DFT results

Task: estimate the DD-RSH-CAM result for MgInAlSe4 in No. 82 (+1.5% biaxial (110) strain at constant perpendicular cell length).
Answer: computed energy gap 3.25 eV

Q: What does TM give for AuSnSb2 in No. 65 (external pressure of 0.5 GPa)?
A: The ⟨vF⟩ is 9.407 10⁵ m/s.